Calculated properties

When C_i in monoclinic hafnium oxide (space group P2_1/c, No. 14) (charge +3, spin 1/2, about C1 symmetry, nucleus: O with 1 C at 1.39 Å and 3 Hf at 2.24 to 2.30 Å, 1.39 Å from the atom with the most spin) is calculated with HSE (remark: this charge is never the stable one), the p-orbital spin population in the atom's PAW sphere is 0.050 electrons. We ran r²SCAN ΔSCF on r²SCAN+rVV10 geometries on an N atom (bonded to 3 C) of gaseous triethylamine (NEt3) (isolated molecule) and found that its E_B(N 1s) (E_vac = 0, calibrated to one experimental line) is 404.17 eV, its N 1s binding energy shift relative to N bonded to 3 H in gas-phase NH3 is -1.35 eV, its N 1s binding-energy shift excluding final-state relaxation, relative to N coordinated to 3 H in gaseous NH3 is 0.27 eV and its final-state effect on the N 1s core-electron binding energy shift from N bonded to 3 H in gaseous NH3 is -1.62 eV. We ran r²SCAN+rVV10 on the reaction Si-O + NH3 → Si-NH2 + H-O of one molecule with one Si-O bond in amorphous phase of Si4O5N2 (at one 1.67 Å bond picked for a low transition state and for a low product, with the attacked Si bonded to 3 O and 1 N, and the leaving O to 2 Si at an angle of 91° to the bond) (remark: not checked against measurements; a learned potential made the glass; other bonds change too; the molecule is no longer intact at the start) and found that its initial-state energy (molecule next to the bond) referenced to the free gas and the bare glass is -0.62 eV. We ran B3LYP-D4/C-PCM with no outer waters on [Hf(C3H6NO2)(OH)3(H2O)] in water (distorted octahedral, singlet, ligand bound by 1 amine N and 1 carboxyl O; ligand, in any protonation state: β-alaninate) and found that its highest vibrational wavenumber in the harmonic approximation is 3858 1/cm. When RhF3(ads) → RhF2(ads) + F(ads) on Si-terminated RhSi(011) (MnP type, axes b < a < c) is calculated with harmonic transition-state theory on optB88-vdW//rev-vdW-DF2 (remark: the same calculation in rev-vdW-DF2 missed its lab check on barriers; a reactant or product has no intact minimum; further bonds break past the saddle), the decadic logarithm of the forward rate coefficient in s⁻¹ at 200 °C is 12.6, the decadic logarithm of the forward rate coefficient in s⁻¹ at 300 °C is 12.7 and the decadic logarithm of the forward rate coefficient in s⁻¹ at 400 °C is 12.8. When the gas-phase reaction [BMe2(OH)]2 → 2 BMe2(OH) is calculated with CCSD(T)//PBE0-D3(BJ) (remark: not checked against measurements; the dimer is a loose pair), the enthalpy of dissociation at 298 K is 20.4 kJ/mol. When the S_O-C_O complex in quartz (silica) (space group P3_221, No. 154) (charge 0, atom: S with 1 C at 1.78 Å and 2 Si at 2.16 to 2.23 Å, part of the defect) is calculated with r²SCAN, the net Bader charge on S in the ground state is -0.90 e. We ran detailed balance with unit sticking on rev-vdW-DF2 on adsorbed SiF2I2 on Si-terminated CoSi2(111) (remark: this method missed its lab check on binding energies) and found that its desorption rate constant at 200 °C, log10(k/s⁻¹) is 12.7, its desorption rate constant at 300 °C, log10(k/s⁻¹) is 13.4 and its desorption rate constant at 400 °C, log10(k/s⁻¹) is 13.8.